First-principles data

formula; symmetry; system; theory; remark; Fermi contact coupling constant of ¹¹¹Cd [MHz]; axial part (A∥ − a_iso)/2 of the cadmium-111 hyperfine interaction [MHz]
3C-gallium phosphide; -; O–Cd complex (OP–CdGa), charge -1, spin 1/2, about C3v symmetry, nucleus: Cd with 1 O at 2.43 Å and 3 P at 2.52 Å, part of the defect, 3.49 Å from the atom with the most spin; PBEsol on HSE06 geometries; "this charge is never the stable one; probably depends on the cell's size; rough, as it's sensitive to the k-mesh; the isotropic part lacks core polarization"; -177; -14.3
wurtzite gallium nitride; P6₃mc, no. 186; Mg–Cd complex (MgGa–CdGa), charge 0, spin 1, about Cs symmetry, nucleus: Cd with 4 N at 2.12 to 2.21 Å, part of the defect, 2.21 Å from the atom with the most spin; DD-PBE0 on HSE06 geometries; the isotropic part lacks core polarization; 392; 20.1